First-principles data

## Si, substitutional Pd impurity (Pd_{Si})
HSE06 hybrid DFT results
remark: unreliable, as a larger cell changes the relaxation energy greatly
mean phonon energy (hole capture at charge -1): 37 meV

## α-GeSe in Pnma, #62, Ru interstitial (Ru_{i})
r²SCAN+rVV10 with HSE06 band edges results
remark: a lower state may be missing; a charge may not be stable; unreliable, as a larger cell changes the relaxation energy greatly
mean phonon energy (hole capture at charge -1): 17 meV

## zinc-blende GeSi in F-43m, interstitial Au
DD-RSH-CAM results
remark: a lower state may be missing; a less sure level; unreliable, as a larger cell changes the relaxation energy greatly; this method missed its lab check on levels
mean phonon energy (hole capture at charge 0): 27 meV

## Ge, substitutional Rh impurity (Rh_{Ge})
r²SCAN with HSE06 band edges results
remark: an unsure finite-size correction; unreliable, as a larger cell changes the relaxation energy greatly; this method missed its lab check on levels
mean phonon energy (hole capture at charge -1): 18 meV

## zinc-blende GaAs in F-43m, Pt on Ga's site
HSE06 hybrid DFT results
remark: unreliable, as a larger cell changes the relaxation energy greatly
mean phonon energy (hole capture at charge -1): 21 meV

## zinc-blende BP in F-43m, #216, Cr at the B position (Cr_{B})
DD-RSH-CAM results
remark: unreliable, as a larger cell changes the relaxation energy greatly; this method missed its lab check on levels
mean phonon energy (electron capture at charge +1): 36 meV

## ordered Ge0.25Si0.75 in P-4m2, #115, La at the Ge position (La_{Ge}), chemically ordered alloy
r²SCAN with HSE06 band edges results
remark: a charge may not be stable; unreliable, as a larger cell changes the relaxation energy greatly; this method missed its lab check on levels
mean phonon energy (hole capture at charge -1): 26 meV

## rhombohedral MoS2, Cl at the S position (Cl_{S}), at the 3a Wyckoff position with 3 Mo nearest neighbours, average distance 2.40 Å
HSE06 hybrid DFT results
remark: unreliable, as a larger cell changes the relaxation energy greatly; this method missed its lab check on levels
mean phonon energy (hole capture at charge 0): 32 meV

## zinc-blende InAs in F-43m, Sr on In's site
DD-RSH-CAM results
remark: unreliable, as a larger cell changes the relaxation energy greatly; this method missed its lab check on levels
mean phonon energy (hole capture at charge -1): 11 meV